Calculated properties

1. gas-phase dissociation BH3(NCMe) → BH3 + MeCN, NCMe: acetonitrile: CCSD(T)//ωB97X-D3(BJ) (remark: not checked against measurements) BDE at 0 K 0.79 eV
2. cubic InP (space group F$\bar{4}$3m, no. 216), lanthanum at the indium position (LaIn), neutral charge state: PBEsol (partly with r2SCAN force constants) + T-matrix (remark: not checked against measurements; from a small supercell, whose images affect the defect strongly) phonon-scattering resonance frequency f$_{res}$ 1.1 THz